transition-state theory on ωB97M-V//r²SCAN+rVV10 gives the reaction O-[C6H15Si]* + Ru(EtCp)2 → O-Ru(EtCp)* + [C6H15Si]EtCp (Ru(EtCp)2 = bis(ethylcyclopentadienyl)ruthenium) at a full inhibitor layer of butyl(dimethylamino)dimethylsilane (bound by SiMe2(nBu)(NMe2) + H* → SiC6H15* + C2H7N; 2.1 per nm²) on a-SiO2 (4.1 OH/nm²) (cell footprint 1.45 nm², gas pressure set to 10 Pa) (remark: not checked against measurements; from a constrained structure, not a true saddle; one patch of a glass that a learned potential made; the final products' energy is unknown; the slab has a lower form; with estimated vibrations) a lg(r_net / s⁻¹) per site, competing pathways excluded, T = 150 °C of -47.5, a lg(r_net / s⁻¹) per site, competing pathways excluded, T = 250 °C of -39.1 and a lg(r_net / s⁻¹) per site, competing pathways excluded, T = 350 °C of -33.3.

transition-state theory on ωB97M-V//r²SCAN+rVV10 predicts that the reaction O-H* + HfCp2Me2 → O-Hf(C5H5)2Me* + CH4 (HfCp2Me2 = bis(cyclopentadienyl)dimethylhafnium) at a full inhibitor layer of trimethoxy(propyl)silane (bound by Si(nPr)(OMe)3 + H* → SiC5H13O2* + CH4O; 2.5 per nm²), less one molecule per cell, on a-HfO2 (6.7 OH/nm²) (cell footprint 1.19 nm², gas pressure set to 10 Pa) (remark: not checked against measurements; one patch of a glass that a learned potential made; with estimated vibrations) has a lg(r_net / s⁻¹) per site, competing pathways excluded, T = 150 °C of -6.6, a lg(r_net / s⁻¹) per site, competing pathways excluded, T = 250 °C of -5.7 and a lg(r_net / s⁻¹) per site, competing pathways excluded, T = 350 °C of -5.2.

transition-state theory on optB88-vdW//r²SCAN+rVV10 gives the reaction Ru(EtCp)2 → C14H17Ru* + H* (by C-H scission; Ru(EtCp)2 = bis(ethylcyclopentadienyl)ruthenium) at a full inhibitor layer of butanethiol (bound by BuSH → C4H9S* + ½ H2; 5.9 per nm²), less one molecule per cell, on clean Mo(110) (cell footprint 1.54 nm², gas pressure set to 10 Pa) (remark: not checked against measurements; an unconfirmed saddle; assumes that the H is carried off; the inhibitors move aside, over an unknown barrier; with estimated vibrations) a lg(r_net / s⁻¹) per site, competing pathways excluded, T = 150 °C of -9.5, a lg(r_net / s⁻¹) per site, competing pathways excluded, T = 250 °C of -8.0 and a lg(r_net / s⁻¹) per site, competing pathways excluded, T = 350 °C of -6.9.

transition-state theory on ωB97M-V//r²SCAN+rVV10 gives the reaction [C2F3O2]* + Ru(EtCp)2 → EtCp* + [C2F3O2]Ru(EtCp) (Ru(EtCp)2 = bis(ethylcyclopentadienyl)ruthenium) at a full inhibitor layer of CF3COOH (bound by CF3COOH + NH2* → C2O2F3* + NH3; 3.4 per nm²) on amorphous Si3N4 with 4.3 NH2 and 4.3 NH per nm² (1.16 nm² cell, gas at 10 Pa) (remark: not checked against measurements; a structure isn't fully relaxed; from a constrained structure, not a true saddle; its edge-sharing tetrahedra may be unusually reactive; one patch of a glass that a learned potential made; other bonds change too; the final products' energy is unknown; the slab has a lower form; with estimated vibrations) a lg(r_net / s⁻¹) per site, competing pathways excluded, T = 150 °C of -70.5, a lg(r_net / s⁻¹) per site, competing pathways excluded, T = 250 °C of -57.3 and a lg(r_net / s⁻¹) per site, competing pathways excluded, T = 350 °C of -48.3.

transition-state theory on r²SCAN+rVV10 predicts that the reaction HfCl4 → HfCl3* + Cl* on bare WC(0001), ending in W (cell footprint 0.88 nm², gas pressure set to 10 Pa) (remark: this method missed its lab check on sticking probabilities; a higher saddle may lie on the way; a lower, reacted state exists; an upper limit; no saddle was found; the adsorbed molecule has a nearly broken bond) has a lg(r_net / s⁻¹) per site, competing pathways excluded, T = 150 °C of 4.2, a lg(r_net / s⁻¹) per site, competing pathways excluded, T = 250 °C of 4.1, a lg(r_net / s⁻¹) per site, competing pathways excluded, T = 350 °C of 4.1 and a lg(r_net / s⁻¹) per site, competing pathways excluded, T = 450 °C of 4.0.

transition-state theory on HSE06-D3(BJ)//r²SCAN+rVV10 predicts that the reaction [C4H9O3P]H* + HfCl4 → [C4H9O3P]HfCl3* + HCl at a full inhibitor layer of butylphosphonic acid (bound by BuPO3H2 + OH* → PC4H10O3* + H2O; 4.7 per nm²), less one molecule per cell, on a-Ta2O5 (4.7 OH/nm²) (cell footprint 1.27 nm², gas pressure set to 10 Pa) (remark: not checked against measurements; a chelated product may be lower; from a constrained structure, not a true saddle; one patch of a glass that a learned potential made; the products lie above the transition state; the reference layer relaxed to a lower form; the slab has a lower form; with estimated vibrations) has a lg(r_net / s⁻¹) per site, competing pathways excluded, T = 150 °C of 1.1, a lg(r_net / s⁻¹) per site, competing pathways excluded, T = 250 °C of 3.7 and a lg(r_net / s⁻¹) per site, competing pathways excluded, T = 350 °C of 4.1.

transition-state theory on r²SCAN+rVV10 gives the reaction MoOF4 → MoOF3* + F* at a full inhibitor layer of aniline (bound by aniline + OH* → C6H6N* + H2O; 4.5 per nm²) on a-Al2O3 (7.2 OH/nm²) (cell footprint 1.11 nm², gas pressure set to 10 Pa) (remark: not checked against measurements; from a constrained structure, not a true saddle; in the adsorbed product the ligand only bridges to the surface; one patch of a glass that a learned potential made; the product can fall back, so it assumes a further step that takes 1 s; the slab has a lower form; the top may be a constrained point on the way into the layer; with estimated vibrations) a lg(r_net / s⁻¹) per site, competing pathways excluded, T = 250 °C of -11.3, a lg(r_net / s⁻¹) per site, competing pathways excluded, T = 400 °C of -12.0 and a lg(r_net / s⁻¹) per site, competing pathways excluded, T = 550 °C of -12.3.

transition-state theory on r²SCAN+rVV10 predicts that the reaction MoCl5 → MoCl4* + Cl* at a full inhibitor layer of acetylacetone (enol) (bound by Hacac → C5H7O2* + ½ H2; 2.5 per nm²) on clean Ru(0001) (cell footprint 1.57 nm², gas pressure set to 10 Pa) (remark: not checked against measurements; from a constrained structure, not a true saddle; the adsorbed precursor is ionized, so this holds only at about one per cell; the inhibitors move aside, over an unknown barrier; the rate leaves out the wait in a deeper state, so may be far too fast; the top may be a constrained point on the way into the layer; with estimated vibrations) has a lg(r_net / s⁻¹) per site, competing pathways excluded, T = 250 °C of 4.1, a lg(r_net / s⁻¹) per site, competing pathways excluded, T = 400 °C of 4.1 and a lg(r_net / s⁻¹) per site, competing pathways excluded, T = 550 °C of 4.0.

transition-state theory on optB88-vdW//r²SCAN+rVV10 predicts that the reaction Mo(C6H6)2 → C12H11Mo* + H* (by C-H scission) at a full inhibitor layer of (dimethylamino)trimethylsilane (bound by SiMe3(NMe2) → SiC5H14N* + ½ H2; 2.0 per nm²), less one molecule per cell, on clean W(110) (cell footprint 1.48 nm², gas pressure set to 10 Pa) (remark: not checked against measurements; a structure isn't fully relaxed; assumes that the H is carried off; with estimated vibrations) has a lg(r_net / s⁻¹) per site, competing pathways excluded, T = 150 °C of 4.2, a lg(r_net / s⁻¹) per site, competing pathways excluded, T = 250 °C of 4.2 and a lg(r_net / s⁻¹) per site, competing pathways excluded, T = 350 °C of 4.1.

transition-state theory on r²SCAN+rVV10 predicts that the reaction tBuCOOH → O2CtBu* + H* (by O-H scission, with the H going to the surface's N; tBuCOOH = pivalic acid) on clean TiN(100) surface (cell footprint 1.16 nm², gas pressure set to 10 Pa) (remark: this method missed its lab check on sticking probabilities; no saddle was found; the product can fall back, so it assumes a further step that takes 1 s) has a lg(r_net / s⁻¹) per site, competing pathways excluded, T = 150 °C of 4.4, a lg(r_net / s⁻¹) per site, competing pathways excluded, T = 250 °C of 4.3, a lg(r_net / s⁻¹) per site, competing pathways excluded, T = 350 °C of 2.2 and a lg(r_net / s⁻¹) per site, competing pathways excluded, T = 450 °C of 0.0.

transition-state theory on rev-vdW-DF2//r²SCAN+rVV10 predicts that the reaction C3H9OSi* + H2O → C3H10OSi + OH* at a full inhibitor layer of (dimethylamino)trimethylsilane (bound by SiMe3(NMe2) + H* → SiC3H9* + C2H7N; 2.8 per nm²) on Cu2O(100) with 5.6 bridging OH/nm² (model of native copper oxide) (cell footprint 1.43 nm², gas pressure set to 10 Pa) (remark: r2SCAN+rVV10 missed its lab check on layers' densities and losses; no saddle was found) has a lg(r_net / s⁻¹) per site, competing pathways excluded, T = 150 °C of -3.7, a lg(r_net / s⁻¹) per site, competing pathways excluded, T = 250 °C of -2.6, a lg(r_net / s⁻¹) per site, competing pathways excluded, T = 350 °C of -1.8 and a lg(r_net / s⁻¹) per site, competing pathways excluded, T = 450 °C of -1.2.

transition-state theory on optB88-vdW//r²SCAN+rVV10 gives the reaction CoCp2 → C10H9Co* + H* (by C-H scission; CoCp2 = bis(cyclopentadienyl)cobalt) at a full inhibitor layer of acetic acid (bound by AcOH → C2H3O2* + ½ H2; 6.7 per nm²), less one molecule per cell, on clean Cu(111) (cell footprint 1.48 nm², gas pressure set to 10 Pa) (remark: not checked against measurements; assumes that the H is carried off; the inhibitors move aside, over an unknown barrier; with estimated vibrations) a lg(r_net / s⁻¹) per site, competing pathways excluded, T = 150 °C of -15.3, a lg(r_net / s⁻¹) per site, competing pathways excluded, T = 250 °C of -12.6 and a lg(r_net / s⁻¹) per site, competing pathways excluded, T = 350 °C of -10.8.

transition-state theory on r²SCAN+rVV10 gives the reaction O-[C6H11]* + MoCl5 → O-MoCl4* + [C6H11]Cl at a full inhibitor layer of 3-hexyne (bound by hexyne + H* → C6H11*; 2.7 per nm²), less one molecule per cell, on a-TiO2 (4.1 OH/nm²) (cell footprint 1.46 nm², gas pressure set to 10 Pa) (remark: not checked against measurements; an unconfirmed saddle; one patch of a glass that a learned potential made; the separated products may be too high; with estimated vibrations) a lg(r_net / s⁻¹) per site, competing pathways excluded, T = 250 °C of -3.5, a lg(r_net / s⁻¹) per site, competing pathways excluded, T = 400 °C of -2.3 and a lg(r_net / s⁻¹) per site, competing pathways excluded, T = 550 °C of -2.1.

transition-state theory on rev-vdW-DF2//r²SCAN+rVV10 predicts that the reaction [C2H3O2]* + Ru(tmm)(CO)3 → [C2H3O2]Ru(tmm)(CO)2* + CO (Ru(tmm)(CO)3 = tricarbonyl(trimethylenemethane)ruthenium) at a full inhibitor layer of acetic acid (bound by AcOH + OH* → C2H3O2* + H2O; 5.7 per nm²) on wurtzite CoO(0001) with 5.7 bridging OH per nm² (a model of native cobalt oxide) (cell footprint 1.40 nm², gas pressure set to 10 Pa) (remark: not checked against measurements; an unconfirmed saddle; this method nearly closes the oxide's gap; with estimated vibrations) has a lg(r_net / s⁻¹) per site, competing pathways excluded, T = 150 °C of -23.0, a lg(r_net / s⁻¹) per site, competing pathways excluded, T = 250 °C of -18.7 and a lg(r_net / s⁻¹) per site, competing pathways excluded, T = 350 °C of -15.8.